{"compound": "am-InGaZnO4", "system": "Ga atom (neighbours O at 1.80, 1.87, 1.87 and 1.90 Å; nearest metal In at 3.03 Å; 4.41 Å from the defect) at an O vacancy (charge +1; the missing O was bonded to 2 Ga and 1 Zn; nearest metals Ga at 1.1 Å, Zn at 2.1 Å, Ga at 2.8 Å, Ga at 3.0 Å and Ga at 3.2 Å)", "method": "HSE06 on r²SCAN geometries", "remark": "a learned potential made the glass; this form is never the stable one in HSE06", "s-like net spin within the atom's PAW radius [electrons]": 0.003, "atomic p spin population (PAW sphere) [electrons]": 0.003, "d component of the site-projected spin magnetisation (PAW sphere) [electrons]": 0.001}
{"compound": "(101)-oriented α-cristobalite SiO2 with a single-silanol surface concentration of 4.9 × 10¹⁴ cm⁻²", "system": "Mo atom (in C8H20MoN3; bonded to 3 N, and to O of the surface) of the adsorbed product of the step O-Mo(NtBu)2(NMe2)* + NH3 → O-Mo(NtBu)2(NH2)* + HNMe2 (earlier: Mo(NtBu)2(NMe2)2 binds at O-H and loses NMe2 as HNMe2), at a coverage of 0.61/nm²", "method": "r²SCAN+rVV10", "remark": "the product may have lower forms", "min. Mo-N bond distance [Å]": 1.72, "length of the longest molybdenum–nitrogen bond [Å]": 2.01, "molybdenum–oxygen bond distance to the surface [Å]": 1.92, "Δz above the uppermost heavy atom of the adsorbate-free surface [Å]": 1.3}